Calculated properties

B2GP-PLYP-D3(BJ)//ωB97X-D3(BJ) run on the gas-phase dissociation GeH3(OiPr) → GeH3 + OiPr (remark: not checked against measurements) finished: energy required to break the bond at T = 0 K = 3.83 eV
B2GP-PLYP-D3(BJ)//ωB97X-D3(BJ) run on the gas-phase dissociation HfCl(NH3) → HfCl + NH3 (remark: not checked against measurements; spin-contaminated) finished: energy required to break the bond at T = 0 K = 1.18 eV
HSE06 on r2SCAN geometries run on Ga2O3 in the amorphous phase, H atom (of a hydroxyl; nearest O at 0.969 and 2.17 Å; its O has Ga at 1.90 Å (which has 5 O), Ga at 2.01 Å (6 O)) at interstitial H (charge +1; as a hydroxyl; nearest metals Ga at 2.3 Å, Ga at 2.6 Å, Ga at 2.7 Å, Ga at 2.8 Å and Ga at 2.9 Å) (remark: such values missed their lab check, which had only other elements; a learned potential made the glass; includes a lasting rearrangement of the glass) finished: ²H quadrupole coupling constant C_Q = 0.285 MHz, asymmetry parameter of the nuclear quadrupole interaction = 0.05
r²SCAN run on V_O near the orthorhombic Hf0.5Zr0.5O2(100)/amorphous SiO2 interface, 4.6 Å into the amorphous SiO2 from interface 2, at a site bonded to 2 Si, Fermi level at the VBM of orthorhombic Hf0.5Zr0.5O2, against O2 molecules (remark: one site in one model; not converged with the cell's size; not checked against measurements) finished: ΔHf (q = +2) = 2.74 eV
PBE0-D3(BJ)//ωB97X-D3(BJ) run on the gas-phase dissociative electron attachment e⁻ + BH(OEt) → B(OEt) + H⁻ (remark: not checked against measurements) finished: thermochemical threshold at 0 K = 1.93 eV
r²SCAN run on CSi (P63mc), SSSF (3,1) on (0001), p-type 4H, Zhdanov symbol counted toward the Si-face, p = 10×10²⁰ cm⁻³ free carriers (remark: not checked against measurements) finished: planar fault energy = 14.0 mJ/m²
r2SCAN + T-matrix and Boltzmann transport run on 2H-AlN, Au dopant on an Al site, q = -2, defect density 1×10²⁰ cm⁻³, without phonon-carrier scattering, orientational average (remark: this method missed its lab check on dopants that give free carriers; the defect's scattering is probably a little low; may not be converged in the phonon mesh; rough, as an atom is too loosely held to be harmonic) finished: decrease in the lattice contribution to the thermal conductivity at 300 K = 64 %, increase in inverse thermal conductivity at 300 K = 5.2 m K/kW
HSE06 on r2SCAN geometries run on amorphous In-Ga-Zn oxide (In:Ga:Zn = 1:3:2), Ga atom (bonded to 4 O; 3.16 Å from the defect) at an O vacancy (charge +2; the missing O was bonded to 2 Ga and 1 Zn; nearest metals Ga at 2.3 Å, Zn at 2.7 Å, Ga at 3.2 Å, Ga at 3.4 Å and Zn at 3.5 Å) (remark: such values missed their lab check; a learned potential made the glass) finished: NQCC C_Q for Ga-71 = 32.7 MHz
DFT-LDA run on antipolar orthorhombic (Pbca) HfO2 with Fe on 6.25% of the cation sites and compensating vacancies on 1.56% of the O sites, stress-free, one quasi-random Hf30Fe2O63 cell (remark: not checked against measurements) finished: relative energy with respect to the ferroelectric Pca2_1 phase = -12.8 meV per formula unit
scalar-relativistic r2SCAN run on pair of neutral Kr and Ru atoms in vacuum, for the lowest state found, signed by the polarity of the ruthenium end finished: μ at 1.4 Å separation = 0.39 D, μ at 1.5 Å separation = 0.31 D, μ at 1.6 Å separation = 0.61 D, μ at 1.8 Å separation = 0.24 D, μ at 2 Å separation = -0.10 D, μ at 2.2 Å separation = -0.37 D
RPBE ΔSCF on r2SCAN+rVV10 geometries run on Ir(111)-(2×2)-O (θ = 1/4, fcc sites), surface Ir atom (bonded to 9 Ir, and to Cl of the adsorbate; 1.2 Å below the adsorbate-free surface's top heavy atom) beside intact adsorbed AlCl3, surface coverage 0.98 nm⁻² (remark: its lab check passed, but had no case like this) finished: Ir 4f7/2 XPS peak position on a Fermi-referenced binding-energy scale calibrated with one measured line = 60.44 eV, ΔBE(Ir 4f7/2) vs. the substrate peak = -0.37 eV
ωB97M-V/SMD//B3LYP-D4 with 12 explicit outer waters plus a DLPNO-CCSD(T) correction found without them run on acid dissociation [Hf(OH)2(H2O)6]²⁺ ⇌ [Hf(OH)3(H2O)4]⁺ + H2O + H⁺ in water (remark: the same calculation in ωB97M-V/SMD missed its lab check; the method's mean absolute error on like measurements is 1.9 log units) finished: acidity constant pK_a at 25 °C = 1.3